Calculated properties

At the optB86b-vdW level, trigonal NbTiMoS6 (P3m1, #156) (-1% isotropic strain within the (0001) plane) (remark: doubtful: the average over energy may be far from the value at the Fermi level itself, and can even change the other way) shows an electronic density of states near the Fermi level (within about 0.2 eV) of 0.444 states/eV per atom.